Q: What does r2SCAN give for Fe2Ge2U (I4/mmm)?
A: The interband imaginary permittivity ε″ at 0.5 eV is 33, the interband imaginary permittivity ε″ at 0.75 eV is 38, the interband imaginary permittivity ε″ at 1 eV is 33, the interband imaginary permittivity ε″ at 1.25 eV is 25, the interband imaginary permittivity ε″ at 1.5 eV is 21 and the interband imaginary permittivity ε″ at 2 eV is 16.